Calculated properties

When subsurface hydrogen occupying an interstitial position in Cu(111) (2.0 H atoms/nm², most stable site up to 2.15 Å deep) is calculated with BEEF-vdW on rescaled rev-vdW-DF2 geometries (remark: the same calculation in rev-vdW-DF2 missed its lab check on pure metals), the absorption energy of H relative to ½ H₂(g) (negative = exothermic) is 0.68 eV and the energy relative to adsorbed H is 0.69 eV.
When CaPdSn₂ in Cmcm (r2SCAN structure, axes a < c < b) is calculated with LAK + Boltzmann transport with a constant mean free path (remark: the same calculation in r2SCAN missed its lab check), the apparent carrier concentration from the magnitude of the mean Hall coefficient at 295 K is 3.48 ×10²² cm⁻³ and the μH/λ at 295 K (mean free path λ in nm) is 0.977 cm²/(V s).